Computed values

ZrAuGa (F-43m) was studied in DFT-LDA, where its lowest zone-centre optic mode frequency (negative when imaginary) equals 174.1 1/cm.